Computed values

We ran GGA-PBE on a (11-20) film of HfSn (about 8 Å thick) and found that its work function is 3.67 eV. We ran vdW-DF-cx on the (010) surface of AgGaSeTe (Cc) (8.6 Å film) and found that its valence band maximum below the vacuum level is 5.26 eV. When the (100) surface plane of yttrium scandium indium nitride (YSc2InN4) (No. 139) (thickness t = 9.3 Å) is calculated with PET-OMAD-S (machine-learned potential), the specific surface energy is 0.99 J/m². We ran GGA-PBE on the (100) surface plane of beta-NaFeO2-type zinc germanium dinitride (thickness t = 5.5 Å) and found that its mean nearest-neighbor separation is 1.828 Å, its slab thickness between the outermost nuclei is 3.945 Å and its min. internuclear distance is 1.792 Å. When an atomically thin sheet of 2H epsilon-gallium monoselenide (3-layer-thick film) is calculated with PBE+D3(BJ), the mean nearest-neighbor separation is 2.461 Å, the out-of-plane distance between the outermost atoms is 20.67 Å and the average layer spacing d_avg is 7.930 Å. When perovskite KNiF3 (Pm-3m) is calculated with SCAN, the maximum local spin moment is 1.705 μB. Experiment gives KNiF3 (Pm-3m) an ordered moment of 1.9 μB (perovskite, for Ni, neutron diffraction). We ran GGA-PBEsol on the (111) surface plane of antifluorite dimagnesium stannide (thickness t = 7.8 Å) and found that its valence band maximum below the vacuum level is 3.55 eV. When vanadium ruthenium cobalt silicide (V2RuCoSi2) (No. 31) is calculated with MACE-MPA-0 (machine-learned potential), the incompressibility is 196 GPa. We ran LDA on an atomically thin sheet of triniobium octachloride (Nb3Cl8) (No. 164) (3-layer-thick film) and found that its electronic density of states near the Fermi level (within about 0.2 eV) is 0.464 states/eV per atom. When intermetallic PtNiCu2 (No. 8) is calculated with GGA-PBEsol, the V/N is 12.2 Å3/atom. We ran GGA-PBE on Hf2TiNb2C2N3 (No. 44) (remark: doubtful: it includes the strain energy of another functional's geometry) and found that its formation energy referenced to the Imm2 phases of Ti3Nb2C2N3 and Hf3Nb2C2N3 is 7.270 meV/atom. We ran LDA on a neutral Ga vacancy (V_Ga) in gallium tin telluride (GaSnTe2) (No. 123) (supercell size: 32 atoms) and found that its electronic density of states near the Fermi level (within about 0.4 eV) is 0.472 states/eV per atom. We ran GGA-PBEsol on the (100) surface plane of Ga2AsCl (No. 31) (thickness t = 6.0 Å) and found that its mean nearest-neighbor separation is 2.342 Å, its slab thickness between the outermost nuclei is 5.923 Å and its min. internuclear distance is 2.189 Å. When the (10-10) surface plane of Al6C3SeS2 (No. 157) (thickness t = 15.5 Å) is calculated with GGA-PBE, the valence band maximum below the vacuum level is 4.67 eV. We ran HSE06@PBE on the (100) surface plane of gallium aluminum arsenide (GaAlAs2) (No. 31) (thickness t = 10.1 Å) and found that its calculated energy band gap is 1.44 eV. When Tl3Ga3Se5Te (No. 8) is calculated with PBE+D3(BJ), the E_form is -0.32 eV per atom. We ran PBE+D3(BJ) on L12 LaPb3 (No. 221) and found that its Hill-averaged Poisson ratio is 0.295, its longitudinal wave velocity of the polycrystalline aggregate is 2.855 km/s, its shear sound speed (polycrystalline) is 1.540 km/s and its Debye temperature from elastic constants is 166.0 K. We ran GGA-PBE on a (0001) film of Ag (about 14 Å thick, with Rh for the outermost Ag) (remark: doubtful) and found that its maximum local spin moment is 0.662 μB. We ran r²SCAN on Ba2MnCoO6 (P-3m1) and found that its calculated density is 6.011 g/cm³, its mean nearest-neighbor separation is 2.076 Å, its unit-cell parameter a is 5.682 Å, its length of lattice vector c is 4.787 Å, its average distance between Co and its 6 nearest neighbours is 1.881 Å and its average distance between Mn and its 6 nearest neighbours is 1.900 Å. When the (100) surface plane of intermetallic NiCuAl2 (No. 44) (thickness t = 5.5 Å) is calculated with GGA-PBEsol, the specific surface energy is 1.55 J/m². We ran revPBE on the (001) surface plane of cobalt metal (Co) (No. 225) (thickness t = 15.6 Å) and found that its electronic density of states near the Fermi level (within about 0.2 eV) is 1.089 states/eV per atom, its spin polarization near E_F is -74.30 % and its maximum local spin moment is 1.885 μB. We ran GFN1-xTB (tight binding) on As substituting for Si (next to 1 C) in CSi2 (C2/m) (6.25% As) (remark: doubtful: this method may have relaxed the cell to another structure than the given one) and found that its electronic density of states near the Fermi level (within about 0.4 eV) is 0.165 states/eV per atom. When the (010) surface of TiSiO4 (Cmmm) (9.4 Å film) is calculated with PBE+U, the valence band maximum below the vacuum level is 7.16 eV. We ran GGA-PBEsol on the (110) surface plane of inverse Heusler Mn2RuSi (thickness t = 8.1 Å) (remark: doubtful) and found that its mean nearest-neighbor separation is 2.437 Å, its slab thickness between the outermost nuclei is 6.253 Å and its min. internuclear distance is 2.389 Å. When a neutral Al vacancy (V_Al) (site 4 of 4) in indium aluminum nitride (InAl2N3) (No. 156) (supercell size: 36 atoms) is calculated with GGA-PBEsol, the avg. 1NN radial relaxation around the defect (+ outward, − inward) is 0.329 Å and the largest displacement magnitude among host-lattice atoms is 0.358 Å. When a neutral Ge vacancy (V_Ge) (next to 1 Se and 2 Te) in Ge4SSeTe2 (No. 6) (supercell size: 32 atoms) is calculated with rVV10, the avg. 1NN radial relaxation around the defect (+ outward, − inward) is 0.490 Å and the largest displacement magnitude among host-lattice atoms is 1.197 Å. We ran GGA-PBE on CdZnNBr (No. 160) and found that its unit-cell parameter a is 3.506 Å, its length of lattice vector c is 20.00 Å, its calculated density is 6.358 g/cm³, its mean nearest-neighbor separation is 2.393 Å and its min. internuclear distance is 2.111 Å. When intermetallic Ca2LiAl3 (No. 12) is calculated with GGA-PBEsol (remark: doubtful), the formation energy referenced to the Fd-3m phases of CaAl2 and CaLi2 is -2.136 meV/atom. We ran rev-vdW-DF2 on Cl substituting for O in a sheet of VOBr (25% Cl) (remark: doubtful) and found that its work function is 5.07 eV. When the (001) surface of β-Ga2O3 (C2/m) (22.6 Å film) is calculated with r2SCAN+D3(BJ) (remark: doubtful: it includes the strain energy of another functional's geometry), the specific surface energy is 1.54 J/m². When the (100) surface plane of In3As2Sb (No. 44) (thickness t = 6.7 Å) is calculated with GGA-PBE, the electron affinity χ is 4.34 eV. When As substituting for S (next to 3 Hf) in HfZrS2Se2 (P3m1) (under +1% of biaxial strain in the (0001) plane, 1 in 8) is calculated with HSE03 (remark: doubtful), the calculated maximum gap around the Fermi energy is 0.385 eV, the net spin magnetisation per cell is 0.500 μB and the maximum local spin moment is 0.104 μB.